Simulation summary

DFT (PBEsol) run on Cr3Sr2As2O2 (I-4m2), at 8 GPa finished: magnetic moment per atom = 0.3 μB/atom
r²SCAN+rVV10 run on Cu4NiRh2 (I4/mmm) finished: magnetic moment per atom = 0.2 μB/atom